Calculated properties

CrTaO4 [I41md], +1.6% biaxial strain in the (110) plane
functional: DFT (PBEsol)
remark: doubtful
me*: 1.67 m0

ordered Si₀.₅Ge₀.₅ [Pmma, #51], -2% biaxial strain in the (010) plane
functional: DFT (PBEsol)
lowest optical-branch frequency at the BZ center (negative for an imaginary mode): 86.92 1/cm

Ga₃As₂Sb [P3m1, #156]
functional: DFT (PBEsol)
bulk modulus: 61 GPa

ordered Ga₀.₅Al₀.₅P [Cm, #8], -0.8% biaxial strain in the (001) plane
functional: GFN1-xTB (tight binding)
strain energy per atom: 1.050 meV/atom
average in-plane stress (tensile positive): -0.977 GPa